Q: What does vdW-DF3-opt2 give for Ag2CsF3 [Immm]?
A: The formation energy is -1.60 eV atom⁻¹.

Task: estimate the PET-OMat-S+D3(BJ) (machine-learned potential) result for ordered In0.75Ga0.25As0.5Sb0.5 [Cm].
Answer: formation energy -0.11 eV atom⁻¹

Task: estimate the SevenNet-l3i5+D3(BJ) (machine-learned potential) result for Hf2TiGeO8 [C222].
Answer: formation energy -2.92 eV atom⁻¹

Q: What does PBEsol+D3 give for AuInI4 [I-4]?
A: The formation energy is -0.65 eV atom⁻¹.

Task: estimate the LDA result for AuMgAs [P63mc] (remark: doubtful: it includes the strain energy of another functional's geometry).
Answer: formation energy -0.33 eV atom⁻¹

Task: estimate the r²SCAN+D4 result for ordered In0.8Ga0.2P0.6Sb0.4 [R3m].
Answer: formation energy -0.22 eV atom⁻¹

Q: What does AM05 give for Zn2PtBaSi [I4mm]?
A: The formation energy is -0.47 eV atom⁻¹.

Task: estimate the r²SCAN result for karrooite (Ti2MgO5) [Cmcm].
Answer: formation energy -3.28 eV atom⁻¹
Experimentally, it has a formation enthalpy of -2509.3 kJ/mol (298 K, solution calorimetry).

Task: estimate the PBEsol+D3 result for MgInAlTe4 [I-4].
Answer: formation energy -0.49 eV atom⁻¹

Q: What does vdW-DF-cx give for Mg2Ge4S3Se3 [Cm] (remark: doubtful: it includes the strain energy of another functional's geometry)?
A: The formation energy is -0.64 eV atom⁻¹.

Task: estimate the GGA-PBEsol result for KNS3 [R3m].
Answer: formation energy -0.03 eV atom⁻¹

Task: estimate the GGA-PBEsol result for BeHg2MgTe4 [I-4].
Answer: formation energy -0.35 eV atom⁻¹